[r2SCAN+rVV10] a-SiO2, one HF molecule, TS geometry at one supercell's bottleneck, ringed by 10 Si and 10 O atoms and centred 2.52 Å from the nearest atom of the empty host, with a closest H–O contact of 2.42 Å (remark: a learned potential made the glass; a lower path may be missing): net charge of the molecule from Bader analysis = -0.01 e, bond length of the molecule = 0.934 Å, largest single-atom displacement of the glass network = 0.41 Å, ΔE_strain of the amorphous host = 0.07 eV